Computed values

Q: What does PBE give for Be$_{2}$YN$_{2}$Cl (P$\bar{6}$m2) (biaxially strained by +0.8% in the (0001) plane)?
A: The CBM effective mass is 1.07 m₀.

Task: estimate the PBEsol result for a nanosheet of InS (+1.6% in-plane uniaxial strain perpendicular to the shortest lattice vector).
Answer: CBM effective mass 0.23 m₀

Task: estimate the LDA result for ScBAlN3 (P3m1) (remark: doubtful: the gap is so narrow that the bands may be inverted).
Answer: CBM effective mass 0.40 m₀

Q: What does PBEsol give for SnGe$_{3}$O$_{8}$ (Cmmm) (uniaxially strained by +1.2% along [010])?
A: The CBM effective mass is 0.20 m₀.

Q: What does WC give for KBiTe$_{2}$ (R$\bar{3}$m)?
A: The CBM effective mass is 0.14 m₀.

Task: estimate the PBEsol result for GaAl3N4 (P3m1).
Answer: CBM effective mass 0.27 m₀

Q: What does r²SCAN give for BSbO$_{4}$ (I4$_{1}$/amd)?
A: The CBM effective mass is 0.29 m₀.

Q: What does PBE give for Y2Sc3AlN6 (C2/m) (remark: doubtful: the gap is so narrow that the bands may be inverted)?
A: The CBM effective mass is 0.25 m₀.

Task: estimate the PBEsol result for cubic perovskite CsCdF3 (Pm-3m) (-2.4% biaxial strain in the (001) plane, other dimensions held).
Answer: CBM effective mass 0.39 m₀

Task: estimate the WC result for CaMgGe (F$\bar{4}$3m).
Answer: CBM effective mass 0.33 m₀

Task: estimate the LDA result for CaSnO$_{3}$ (Pm$\bar{3}$m) (cell parameters taken from CaTiO$_{3}$).
Answer: CBM effective mass 0.29 m₀

Task: estimate the PBE result for TaNbO$_{5}$ (P2$_{1}$/m) (sheared by +2.25% between the [100] and [010] axes).
Answer: CBM effective mass 0.58 m₀

Q: What does r2SCAN+rVV10 give for LuBiGa$_{2}$O$_{6}$ (P$\bar{3}$m1)?
A: The CBM effective mass is 0.40 m₀.

Q: What does PBE+D3(BJ) give for In4SeS3 (P-3m1) (+2% biaxial strain in the (0001) plane, other dimensions held)?
A: The CBM effective mass is 0.10 m₀.

Task: estimate the PBE result for Zn$_{2}$SnO$_{4}$ (Pbam) (biaxially strained by +0.5% in the (001) plane).
Answer: CBM effective mass 0.16 m₀
Experimentally, unstrained Zn2SnO4 (Fd-3m) has an electron mass of 0.23 m_e.

Task: estimate the r²SCAN result for calcite CaCO3 (R-3c) (+1.6% biaxial strain in the (0001) plane, other dimensions held).
Answer: CBM effective mass 1.71 m₀

Task: estimate the PBE result for TeMoO$_{6}$ (P4/mbm) (20 GPa).
Answer: CBM effective mass 0.16 m₀

Task: estimate the PBE result for KLaZr$_{2}$O$_{6}$ (P4/mmm) (10 GPa).
Answer: CBM effective mass 0.55 m₀

Q: What does PBE+D3(BJ) give for Ga$_{4}$Al$_{4}$P$_{7}$As (P3m1) (uniaxially strained by +1% along [0001])?
A: The CBM effective mass is 0.31 m₀.

Q: What does PBE give for defect chalcopyrite ZnGa$_{2}$Se$_{4}$ ((001) biaxial strain, ε$_{∥}$ = +2%, ε$_{⊥}$ = 0)?
A: The CBM effective mass is 0.14 m₀.

Q: What does PBEsol give for Y2TeO6 (R-3) (on the lattice of La2TeO6)?
A: The CBM effective mass is 0.65 m₀.

Q: What does PBEsol give for GeSi$_{2}$N$_{4}$ (R3m) (16 GPa)?
A: The CBM effective mass is 0.36 m₀.

Q: What does PBE give for KSbSe$_{2}$ (P2/c) (uniaxially strained by +3% along [001])?
A: The CBM effective mass is 0.39 m₀.

Task: estimate the LDA result for InGaO$_{3}$ (R32).
Answer: CBM effective mass 0.17 m₀